Calculated properties

compound; case; functional; remark; result
one molybdenum atom incorporated on the zirconium sublattice of ZrSi₂ at 4.3 Å below the silicon-terminated (021) face; axes c < a < b; rev-vdW-DF2; this method missed its lab check on pure metals; "energy to replace one zirconium atom with molybdenum using the elemental solids as reservoirs 1.84 eV; impurity segregation energy, E(this site) − E(same site type 4.6 Å deep) -0.04 eV"
Br in place of one Ta atom 3.3 Å below the N-terminated ε-TaN(10-11) surface; -; BEEF-vdW on rescaled rev-vdW-DF2 geometries; the same calculation in rev-vdW-DF2 missed its lab check on pure metals; substitution energy ΔE_sub (Br source: HBr gas minus 0.5 H₂, Ta sink: solid Ta) 6.94 eV
N in place of one Ru atom 0.8 Å below the stepped Ru(10-15) surface; N relaxes off the site; rev-vdW-DF2; "this method missed its lab check on pure metals; metastable, as a structure with a displaced host atom lies over 1 eV lower"; "ΔE_sub (N from NH₃(g) − 3/2 H₂(g), Ru to Ru(s)) 1.93 eV; impurity segregation energy, E(this site) − E(same site type 3.9 Å deep) -1.70 eV"
one zinc atom incorporated on the niobium sublattice of NbSi₂ at 0.7 Å below the silicon-terminated (101̄2) face; -; BEEF-vdW on rescaled rev-vdW-DF2 geometries; the same calculation in rev-vdW-DF2 missed its lab check on pure metals; "energy to replace one niobium atom with zinc using the elemental solids as reservoirs 1.61 eV; impurity segregation energy, E(this site) − E(same site type 4.1 Å deep) -2.09 eV"
Rh(110) with one Rh atom 4.0 Å below the surface replaced by Hf; -; BEEF-vdW on rescaled rev-vdW-DF2 geometries; the same calculation in rev-vdW-DF2 missed its lab check on pure metals; "energy to replace one rhodium atom with hafnium using the elemental solids as reservoirs -2.68 eV; impurity segregation energy, E(this site) − E(same site type 5.2 Å deep) -0.11 eV"
Mo(111) with one Mo atom 0.7 Å below the surface replaced by Si; -; BEEF-vdW on rescaled rev-vdW-DF2 geometries; the same calculation in rev-vdW-DF2 missed its lab check on pure metals; "energy to replace one molybdenum atom with silicon using the elemental solids as reservoirs -1.16 eV; impurity segregation energy, E(this site) − E(same site type 5.2 Å deep) -1.06 eV"
Ag in place of one Si atom 3.0 Å below the Co/Si-terminated CoSi(100) surface; -; RPBE on rescaled rev-vdW-DF2 geometries; "the same calculation in rev-vdW-DF2 missed its lab check on pure metals; the clean slab may be magnetic"; energy to replace one silicon atom with silver using the elemental solids as reservoirs 3.06 eV
F substituting for one Si atom at a depth of 4.6 Å in Si/Ti-terminated C54-TiSi₂(131); axes chosen so that a < b < c; r2SCAN+rVV10 on rescaled rev-vdW-DF2 geometries; the same calculation in rev-vdW-DF2 missed its lab check on pure metals; substitution energy ΔE_sub (F source: HF gas minus 0.5 H₂, Si sink: solid Si) 1.84 eV
Pd(111) with one Pd atom 2.3 Å below the surface replaced by Al; -; BEEF-vdW on rescaled rev-vdW-DF2 geometries; the same calculation in rev-vdW-DF2 missed its lab check on pure metals; "energy to replace one palladium atom with aluminum using the elemental solids as reservoirs -2.85 eV; impurity segregation energy, E(this site) − E(same site type 4.5 Å deep) -0.12 eV"
substitutional iridium on an nickel site in a-Ni₅₀Zr₅₀; mean value over the sites sampled; RPBE on r2SCAN geometries; "not checked against measurements; a learned potential made the glass; only 2 sites gave a value"; substitution energy with bulk Ir and bulk Ni as reference states -0.97 eV
I substituting for one Al atom at a depth of 2.1 Å in Al/Ni-terminated NiAl(110); -; BEEF-vdW on rescaled rev-vdW-DF2 geometries; the same calculation in rev-vdW-DF2 missed its lab check on pure metals; "substitution energy ΔE_sub (I source: HI gas minus 0.5 H₂, Al sink: solid Al) 4.41 eV; impurity segregation energy, E(this site) − E(same site type 4.2 Å deep) -0.28 eV"
RhAl(110) slab with one Ni atom substituted at the Rh site 0.2 Å below its Al/Rh-terminated surface; -; r2SCAN+rVV10 on rescaled rev-vdW-DF2 geometries; the same calculation in rev-vdW-DF2 missed its lab check on pure metals; "formation energy of substitutional Ni with respect to elemental solid Rh and ferromagnetic bulk Ni 0.88 eV; impurity segregation energy, E(this site) − E(same site type 4.3 Å deep) -0.36 eV"
Zn substituting for one Ni atom at a depth of 0.5 Å in Ni/Si-terminated NiSi(111); b < a < c setting; RPBE on rescaled rev-vdW-DF2 geometries; the same calculation in rev-vdW-DF2 missed its lab check on pure metals; "substitution energy of Zn for Ni relative to solid Zn and ferromagnetic bulk Ni 0.66 eV; impurity segregation energy, E(this site) − E(same site type 4.0 Å deep) -1.33 eV"
substitutional potassium on an tantalum site in a-Ta₄N₅; mean value over the sites sampled; PBEsol on r2SCAN geometries; "not checked against measurements; a learned potential made the glass"; substitution energy with bulk K and bulk Ta as reference states 2.53 eV
Ni substituting for one Al atom in the first layer of the Al(111) surface; -; RPBE on rescaled rev-vdW-DF2 geometries; the same calculation in rev-vdW-DF2 missed its lab check on pure metals; "formation energy of substitutional Ni with respect to elemental solid Al and ferromagnetic bulk Ni -0.60 eV; impurity segregation energy, E(this site) − E(same site type 4.7 Å deep) 0.15 eV"
Ti in place of one Si atom in the top plane of the Ru/Si-terminated CsCl-type RuSi(110) surface; -; r2SCAN+rVV10 on rescaled rev-vdW-DF2 geometries; the same calculation in rev-vdW-DF2 missed its lab check on pure metals; "energy to replace one silicon atom with titanium using the elemental solids as reservoirs -0.49 eV; impurity segregation energy, E(this site) − E(same site type 4.2 Å deep) 0.60 eV"